Simulation summary

compound; case; functional; remark; Bader charge on Si in the ground state [e]; Bader charge on core-ionised Si, counting the hole's positive charge [e]; adsorbate Bader electron gain in the core-hole state (overstates charge transfer)
β-Si3N4 (0001) with surface densities of 6.0 nm⁻² for OH and 6.0 nm⁻² for NH; Si atom (bonded to 3 Cl and Si, and to O of the surface) of intact adsorbed Si2Cl6, adsorbed at an areal density of 0.67/nm²; r²SCAN on r²SCAN+rVV10 geometries; "the surface is metastable, as it has a lower form; partly dissociated, with a bond stretched by over 18%; a bond of the surface opens"; 2.23; 1.55; 0.23